Calculated properties

HSE06 gives a Ga vacancy near the interface of pseudomorphic Al0.25Ga0.75N on GaN(0001) (1.0 Å into the Al0.25Ga0.75N from interface 2, the N face, (000-1), of GaN against Al0.25Ga0.75N, at a site bonded to 4 N) (remark: one site in one model; the defect moves or rebonds away from this site; a broken-symmetry spin state; this method missed its lab check) a defect effective U parameter centered on charge state +1 of 0.06 eV.
HSE06 predicts that Zn substituting for Hf near the a-HfO2/a-InGaZn4O7 interface (distance to interface 2 = 1.0 Å, in a-HfO2, O coordination number 7) (remark: one site in one model; involves a charge at which the stack's own anions bond to each other; not converged with the cell's size; this method missed its lab check) has a defect effective U parameter centered on charge state -1 of -0.84 eV.
HISS predicts that As_Ga defect close to the pseudomorphic In0.5Ga0.5As-on-InP(001) interface (8.1 Å deep in In0.5Ga0.5As, measured from interface 1, 4-fold coordinated by As) (remark: one site in one model; the same calculation in HSE06 missed its lab check) has a defect effective U parameter centered on charge state +1 of 0.32 eV.
HSE06 predicts that a Si vacancy near the Al2O3/Si(001) interface (4.6 Å into the Si from interface 2, the lower (001) face of Si against Al2O3, at a site bonded to 4 Si) (remark: one site in one model; a nearby site is lower; a lower state of another sort isn't counted; this method missed its lab check) has a defect effective U parameter centered on charge state 0 of 0.79 eV.